First-principles data

Al₂CS (I-42d) was studied in AFQMC on cohesion (against r2SCAN+rVV10), where its AFQMC correction to the cohesive energy equals -0.11 eV per atom.